Ga6InSb5As2 [R3m], +3% biaxial strain in the (0001) plane, other dimensions held; r²SCAN; density of states within about 0.4 eV of the Fermi level: 0.058 states/eV per atom; energy relative to the unstrained cell: 19.70 meV/atom; mean in-plane stress, positive in tension: 3.596 GPa
CuAl2-type iron digermanide; GGA-PBEsol; density of states within about 0.2 eV of the Fermi level: 0.489 states/eV per atom; spin polarisation near the Fermi level: -24.90 %; largest spin moment on one atom: 1.167 μB; vs measured: ordered moment 1 μB (for Fe, 4.2 K, approximate)
MoVTaZrS8 [Pmm2]; r2SCAN+D3(BJ); energy of formation: -1.2 eV/atom
YCaPTe [R3m]; DFT-LDA; elastic constant C44: 51.19 GPa; Poisson's ratio (Hill average): 0.224; longitudinal speed of sound in a polycrystal: 5.129 km/s; transverse speed of sound in a polycrystal: 3.058 km/s; elastic Debye temperature: 342.0 K
Zn2Hg2S3Te [R3m], +1% biaxial strain in the (11-20) plane, other dimensions held; r²SCAN; mean distance to the nearest neighbour: 2.458 Å; shortest distance from Zn to its first shell of neighbours: 2.325 Å; longest distance from Zn to its first shell of neighbours: 2.477 Å
CdZnGa2La2 [P-3m1]; r²SCAN; density of states within about 0.4 eV of the Fermi level: 0.652 states/eV per atom
C6H8S4 [P1], at 4 GPa; DFT-LDA; mean electron mass: 2.46 m_e
L10 RhTi, +3% uniaxial strain along [001]; TM; calculated band gap: 0.0 eV; vs measured: unstrained RhTi (phase not stated): band gap 0 eV (a metal, no gap)